Q: What does HSE06 hybrid DFT give for GaInMo2O6 (space group #6)?
A: The formation energy is -1.5 eV/atom.